Computed values

r2SCAN ΔSCF on r2SCAN+rVV10 geometries gives a surface Zr atom (bonded to 6 O, and to O of the adsorbate; 1.2 Å below the adsorbate-free surface's top heavy atom) beside intact adsorbed AlMe2(OiPr) on hydroxylated m-ZrO₂(1̄11) at a bridging OH coverage of 4.5 nm⁻² (at a coverage of 0.75/nm²) (remark: its lab check passed, but had no case like this; a bond of the surface opens; less sure for a transition metal in a compound) a Zr 3d5/2 binding energy shift relative to the substrate peak of 0.20 eV, an initial-state term of ΔE_B(Zr 3d5/2) relative to the substrate line of 0.14 eV and a relaxation contribution to the Zr 3d5/2 chemical shift with respect to the substrate peak of 0.06 eV.